Computed values

Crystal	System	Method	Remark	Result
a-SiO2 with 4.1 surface OH sites per nm²	band of the antisymmetric deformation of CH3 bonded to O (4 modes per cell) at the reacting site after the step O-H* + SiPh(OMe)3 → O-SiPh(OMe)2* + MeOH, 1.5 nm² cell	r2SCAN+rVV10	such values missed their lab check in r2SCAN+rVV10; one small patch, and a learned potential made the glass; the product may have lower forms	harmonic freq. (intensity-weighted avg.) 1491 1/cm; harmonic frequency ω of the deuterated analog (D for H) 1075 1/cm
Si(100)-(2×1), with one H on each dimer atom	band of the umbrella of CH3 bonded to N (4 modes per cell) at the reacting site after the step Si-H* + HfCp(NMe2)3 → Si-Hf(C5H5)(NMe2)2* + HNMe2, 1.2 nm² cell	DFT-PBEsol	the product may have lower forms	harmonic freq. (intensity-weighted avg.) 1366 1/cm